Simulation summary

crystal & symmetry & system & functional & remark & result \\
\hline
CuGaSTe & I2$_{1}$2$_{1}$2$_{1}$, #24 & under biaxial strain of -2.4% in the (010) plane & PBE+D3(BJ) & - & computed band-gap energy 0.29 eV \\
NaAgClBr & R3m & - & RPBE & - & lowest zone-center optical phonon frequency (negative if imaginary) 52.90 cm-1 \\
erbium niobate (ErNbO4) & No. 119 & (001)-plane biaxial strain: +4.5% & DFT-r2SCAN & - & D(E) averaged from about 0.2 eV below to about 0.2 eV above E$_{F}$ 0.916 states/eV per atom; spin polarization around the Fermi energy -99.99 %; maximum atom-resolved spin moment 2.938 Bohr magnetons \\
Sn2Ge3Si3 & P3m1 & - & MACE-MPA-0 (machine-learned potential) & without LO-TO splitting & highest optical phonon frequency at Γ 323 cm-1 \\
HfZrTiN3 & P3m1 & - & DFT (LDA) & - & D(E) averaged from about 0.2 eV below to about 0.2 eV above E$_{F}$ 0.346 states/eV per atom \\
CsW2O6 & Fd-3m & - & DFT-PBE & - & formation enthalpy -2.16 eV per atom \\
tetragonal FeZr$_{2}$ & - & uniaxially strained by +0.5% along [100] & DFT-r2SCAN & - & D(E) averaged from about 0.2 eV below to about 0.2 eV above E$_{F}$ 0.875 states/eV per atom; elastic strain energy 0.115 meV/atom; uniaxial stress σ (positive in tension) 0.363 GPa \\
AlAsGaN & Pmm2, #25 & at the lattice parameters of GaAlNP & DFT-PBE & - & D(E) averaged from about 0.2 eV below to about 0.2 eV above E$_{F}$ 0.143 states/eV per atom \\
orthorhombic NiSiTi & - & under biaxial strain of +1.5% in the (100) plane & DFT-PBE & - & computed band-gap energy 0.00 eV \\
GaAl5As6 & Pmm2 & +2% uniaxial strain along [010], other dimensions held & DFT-PBEsol & - & mean nearest-neighbour distance 2.468 Å; distance from arsenic to the closest atom in its first coordination shell 2.467 Å; maximum first-shell As–neighbour separation r$_{max}$ 2.485 Å \\
Mn$_{2}$AlSb (manganese aluminum antimonide) & P2$_{1}$, #4 & uniaxially strained by -1% along [001] & MACE-MPA-0 (machine-learned potential) & - & elastic strain energy 0.625 meV/atom; uniaxial stress σ (positive in tension) -1.342 GPa \\
Ga6PAs5 & P3m1 & - & SevenNet-l3i5 (machine-learned potential) & - & Hill-averaged shear modulus G$_{H}$ 30.97 GPa; polycrystalline Young's modulus (Hill) 79.68 GPa; C11 108.5 GPa; C12 42.39 GPa; C13 35.57 GPa; C33 115.5 GPa \\